r2SCAN+D3(BJ) run on monoclinic ordered Sr₀.₅Ca₀.₅Bi₂O₄ (#8), +2.4% biaxial strain in (100), no Poisson relaxation finished: lowest optical phonon at the zone centre (negative if imaginary) = 32.43 cm⁻¹
PET-OMat-S (machine-learned potential) run on orthorhombic ordered LaTa₀.₅Nb₁.₅Co₂ (#21) finished: lowest optical phonon at the zone centre (negative if imaginary) = 67.62 cm⁻¹